- Ga-site vacancy close to the interface of SiO<sub>2</sub> on the polar GaN faces, d = 3.9 Å from interface 2 into GaN, (000-1) N-face of GaN abutting SiO<sub>2</sub>, NN: 4 N: r2SCAN (remark: one site in one model; the same calculation in HSE06 missed its lab check) E(0/-1) − E<sub>V</sub>, with E<sub>V</sub> of GaN 0.87 eV, E(-1/-2) − E<sub>V</sub>, with E<sub>V</sub> of GaN 1.28 eV